Computed values

| formula | case | method | remark | result |
|---|---|---|---|---|
| clean TiN(100) surface | reaction [C9H15N2]* + Ru(tmm)(CO)3 → [C9H15N2]Ru(tmm)(CO)2* + CO (Ru(tmm)(CO)3 = tricarbonyl(trimethylenemethane)ruthenium) at a full inhibitor layer of 1,3-diisopropylimidazol-2-ylidene (bound by IiPr → C9H15N2* + ½ H2; 1.7 per nm²), less one molecule per cell,, 1.78 nm² slab cell, gas phase at 10 Pa | transition-state theory on r2SCAN+rVV10 | not checked against measurements; a lower path may exist; an upper limit; from a constrained structure, not a true saddle; other bonds change too; the true top may be higher; with estimated vibrations | Arrhenius activation energy of the reaction from the adsorbed state at 250 °C 2.98 eV; log10(A / s⁻¹) for the reaction from the adsorbed state at 250 °C 13.1; log10 of the forward rate constant from the adsorbed state (s⁻¹) at 250 °C -15.6; log10 of the reactive sticking coefficient at 250 °C -21.4 |
| pristine Mo(110) | reaction MoO2Cl2 → MoO2Cl* + Cl* at a full inhibitor layer of benzenethiol (bound by PhSH → C6H5S* + ½ H2; 2.0 per nm²), 1.54 nm² slab cell, gas phase at 10 Pa | transition-state theory on r2SCAN+rVV10 | not checked against measurements; the inhibitors move aside, over an unknown barrier; with estimated vibrations | Arrhenius activation energy of the reaction from the adsorbed state at 400 °C 0.45 eV; log10(A / s⁻¹) for the reaction from the adsorbed state at 400 °C 13.2; log10 of the forward rate constant from the adsorbed state (s⁻¹) at 400 °C 9.8; log10(k_rev/s⁻¹) at 400 °C 2.6; log10 of the reactive sticking coefficient at 400 °C 0.0 |
| Cu(100) with a c(2×2) Cl overlayer at half-monolayer coverage in fourfold hollows | reaction HfCl4 → HfCl4 (which only trades Cl with the surface, and is left with no bond to it), 1.01 nm² slab cell, gas phase at 10 Pa | transition-state theory on r2SCAN+rVV10 | this method missed its lab check on sticking probabilities | Arrhenius activation energy of the reaction from the adsorbed state at 250 °C 1.07 eV; log10(A / s⁻¹) for the reaction from the adsorbed state at 250 °C 11.4; log10 of the forward rate constant from the adsorbed state (s⁻¹) at 250 °C 1.1; log10 of the gross forward rate per site in s⁻¹ at 250 °C, not corrected for the reverse reaction -7.6 |
| amorphous HfO₂ surface with an OH density of 6.7 nm⁻² | reaction [C2H5S2]* + HfCl4 → Cl* + [C2H5S2]HfCl3 at a full inhibitor layer of 1,2-ethanedithiol (bound by ethanedithiol + OH* → C2H5S2* + H2O; 3.3 per nm²), 1.19 nm² slab cell, gas phase at 10 Pa | transition-state theory on rev-vdW-DF2//r2SCAN+rVV10 | not checked against measurements; an unconfirmed saddle; one patch of a glass that a learned potential made; with estimated vibrations | Arrhenius activation energy of the reaction from the adsorbed state at 250 °C 0.56 eV; log10 of the forward rate constant from the adsorbed state (s⁻¹) at 250 °C 7.7; log10(k_rev/s⁻¹) at 250 °C 7.4; log10 of the reactive sticking coefficient at 250 °C -1.1 |
| pristine Rh(111) | reaction Ru(EtCp)2 → Ru(EtCp)* + EtCp* (Ru(EtCp)2 = bis(ethylcyclopentadienyl)ruthenium), 0.99 nm² slab cell, gas phase at 10 Pa | transition-state theory on optB88-vdW//r2SCAN+rVV10 | r2SCAN+rVV10 missed its lab check on sticking probabilities; a higher saddle may lie on the way; crowded by its periodic images; its electronic state is in doubt; r2SCAN+rVV10's magnetism here may be an artefact; the adsorbed molecule has a nearly broken bond | Arrhenius activation energy of the reaction from the adsorbed state at 250 °C 0.15 eV; log10 of the forward rate constant from the adsorbed state (s⁻¹) at 250 °C 11.8 |
| amorphous SiO₂ with 4.1 OH per nm² after the reaction O-H* + Mo(PhEt)2 → O-Mo(PhEt)(PhEt·H)* | reaction Mo(PhEt)(PhEt·H)* + H2 → MoH(PhEt)(PhEt·H)* + H* (with that H on an atom that held the fragment, and then MoC16H22 leaves to the gas), 1.45 nm² slab cell, gas phase at 10 Pa | transition-state theory on ωB97M-V//r2SCAN+rVV10 | not checked against measurements; a lower path may exist; an approximate top, which may be no true saddle; one patch of a glass that a learned potential made; the precursor's own reaction is doubtful; the saddle covers only part of the step; the slab has a lower form | Arrhenius activation energy of the reaction from the adsorbed state at 250 °C 1.01 eV; log10 of the forward rate constant from the adsorbed state (s⁻¹) at 250 °C 1.4; log10(k_rev/s⁻¹) at 250 °C 4.6; log10 of the reactive sticking coefficient at 250 °C -11.4 |
| pristine W(110) | reaction MoO2(acac)2 → MoO(acac)2* + O* (MoO2(acac)2 = bis(acetylacetonato)dioxomolybdenum) at a full inhibitor layer of acetylacetone (enol) (bound by Hacac → C5H7O2* + ½ H2; 2.7 per nm²), 1.48 nm² slab cell, gas phase at 10 Pa | transition-state theory on rev-vdW-DF2//r2SCAN+rVV10 | not checked against measurements; from a constrained structure, not a true saddle; other bonds change too; the inhibitors move aside, over an unknown barrier; the top may be a constrained point on the way into the layer; with estimated vibrations | Arrhenius activation energy of the reaction from the adsorbed state at 250 °C 0.99 eV; log10 of the forward rate constant from the adsorbed state (s⁻¹) at 250 °C 2.5; log10(k_rev/s⁻¹) at 250 °C 5.1; log10 of the gross forward rate per site in s⁻¹ at 250 °C, not corrected for the reverse reaction -5.9 |
| MoO₂Br₂-reacted amorphous WO₃ (4.1 OH/nm², tungsten native-oxide model), i.e. after O-H* + MoO₂Br₂ → O-MoO₂Br* + HBr | reaction MoO2Br* + H2 → MoHO2* + HBr, 1.46 nm² slab cell, gas phase at 10 Pa | transition-state theory on r2SCAN+rVV10 | not checked against measurements; one patch of a glass that a learned potential made | Arrhenius activation energy of the reaction from the adsorbed state at 250 °C 0.98 eV; log10(A / s⁻¹) for the reaction from the adsorbed state at 250 °C 10.1; log10 of the forward rate constant from the adsorbed state (s⁻¹) at 250 °C 0.6; log10(k_rev/s⁻¹) at 250 °C 11.5; Arrhenius activation energy for product desorption into the gas phase at 250 °C 0.31 eV; log₁₀ of the Arrhenius prefactor for desorption of the gaseous reaction product, in s⁻¹, at 250 °C 14.2 |